Simulation summary

DD-r2SCANH run on SmNaS2 (R-3m) (remark: 4f levels left out) finished: calculated band gap = 3.8 eV
r2SCAN+rVV10 run on ThAu2F8 (P-1) finished: calculated band gap = 2.1 eV